First-principles data

AuPClF3 (No. 62) by r2SCAN+rVV10 => electron m* (∥ b) 0.53 m_0, electron effective mass along the c axis 0.93 m_0, electron effective mass along the a axis 2.6 m_0
CH5NaO6P2 (P21/c) by r2SCAN+rVV10 => electron effective mass m_e* at 4° from the (001) normal 0.51 m_0, electron m* (∥ b) 0.52 m_0, electron mass 4° off the a-axis 0.61 m_0
Cs3AcBi2O6 (No. 164) by r2SCAN+rVV10 => electron eff. mass (ab plane) 1.1 m_0, electron effective mass along the c axis 3.6 m_0
BaSrCdSb2 (No. 36) by r2SCAN+rVV10 => electron effective mass along the a axis 0.13 m_0, electron effective mass along the c axis 0.69 m_0, electron m* (∥ b) 0.90 m_0
MnP2O7 (P-1) by r2SCAN+U => electron effective mass m_e* at 10° from c 3.0 m_0, electron mass 25° off the a-axis 12 m_0, electron effective mass at 24° from the normal to the ac plane 14 m_0
FrTiSe2 (No. 15) by r2SCAN+rVV10 => electron effective mass along the c axis 0.62 m_0
Ca11Mn2N10 (No. 8) by r²SCAN => electron m* (∥ b) 3.2 m_0, electron effective mass along the a axis 3.3 m_0
RbMnRu2O8 (No. 2) by r²SCAN => effective electron mass at 14° to the [1−10] direction 2.5 m_0, effective electron mass at 14° to the [110] direction 5.2 m_0, electron effective mass m_e* at 4° from the (001) normal 31 m_0
Li8As2Se (No. 71) by r²SCAN => electron effective mass along the a axis 0.35 m_0, electron effective mass along the c axis 0.35 m_0, electron m* (∥ b) 0.88 m_0
Rb2Li2PuSe4 (No. 12) by r2SCAN+rVV10 => electron m* (∥ b) 2.2 m_0
C9H11BrN2O4 (No. 4) by r2SCAN+rVV10 => electron m* (∥ b) 4.3 m_0, electron effective mass along the a axis 5.6 m_0
CsTi(SO4)2 (No. 2) by r2SCAN+U => electron mass 5° off the a-axis 3.8 m_0, electron effective mass at 5° from the normal to the ac plane 34 m_0